Computed values

Task: estimate the BEEF-vdW result for Ge incorporated on the Ga sublattice (Ge_Ga) in tetragonal KGaPo2 [No. 140] (1 in 8).
Answer: theoretical gap between filled and empty levels 0.000 eV

Q: What does r2SCAN+SOC give for a neutral Ti monovacancy (V_Ti) in orthorhombic hafnium titanium aluminum nitride (HfTi2AlN) [No. 63] (30-atom cell, from the pure elements) (remark: doubtful: it includes the strain energy of another functional's geometry)?
A: The defect formation energy is 3.5 eV.

Task: estimate the rev-vdW-DF2 result for α-Ta.
Answer: density of states within about 0.4 eV of the Fermi level 1.312 states/eV per atom

Task: estimate the r²SCAN result for Nb incorporated on the vanadium sublattice (Nb_V) in tetragonal V-Cr compound VCr3 [No. 123] (1 in 8).
Answer: density of states within about 0.4 eV of the Fermi level 0.590 states/eV per atom

Task: estimate the r²SCAN result for the (1 1 0) surface of tetragonal Sr-La-In compound SrLa5In4 [No. 123] (8.3 Å film).
Answer: mean distance to the nearest neighbour 3.396 Å, distance between the film's outermost nuclei 6.003 Å and shortest distance between two atoms 3.148 Å

Q: What does EAM (force field) give for tetragonal Ta-W compound TaW8 [No. 139]?
A: The bulk modulus is 293 GPa.

Task: estimate the r²SCAN result for a neutral Cu-on-Al antisite (next to 8 Cu and 4 Ni) in NiCu5Al2 [P4/mmm] (32-atom cell).
Answer: mean outward shift of the defect site's first shell of neighbours -0.007 Å and largest shift of a host atom 0.029 Å

Task: estimate the r2SCAN+SOC result for neutral Hf on the Nb site (Hf_Nb) in trigonal Hf-Ta-Nb compound HfTaNb [No. 156] (27-atom cell).
Answer: density of states within about 0.4 eV of the Fermi level 1.191 states/eV per atom

Task: estimate the HSE06 result for monoclinic barium palladium phosphide (BaPd8P2) [No. 12].
Answer: theoretical band gap 0.0 eV

Q: What does r²SCAN give for Fe incorporated on the Mn sublattice (Fe_Mn) in full-Heusler MnCo2Al (1 in 8)?
A: The density of states within about 0.4 eV of the Fermi level is 0.680 states/eV per atom, the spin polarisation near the Fermi level is 18.62 %, the net spin moment of the cell is 34.04 μB and the largest spin moment on one atom is 2.955 μB.

Task: estimate the r²SCAN result for Al incorporated on the Pd sublattice (Al_Pd) (site 2 of 2) in α-NbPd3 (1 in 27).
Answer: substitution energy -0.2 eV

Task: estimate the HSE06 result for neutral He at an interstitial site (He_i) in hexagonal tantalum bismuth sulfide (Ta3Bi2S6) [No. 193] (44-atom cell, from the pure elements) (remark: doubtful: it includes the strain energy of another functional's geometry).
Answer: defect formation energy 0.3 eV